DFT results

* bare β-Mo2N(001), MoO2Cl2 adsorbed, 1.44 nm² supercell: r²SCAN+rVV10 (remark: r2SCAN+rVV10's magnetism here may be an artefact; the slab has a lower form) shortest distance from the molecule's O to the surface's Mo 1.97 Å, shortest distance from the molecule's Cl to the surface's Mo 2.47 Å, elongation of the molecule's most stretched Mo-Cl bond on adsorption 12 %, net Bader charge of the adsorbed molecule -1.68 e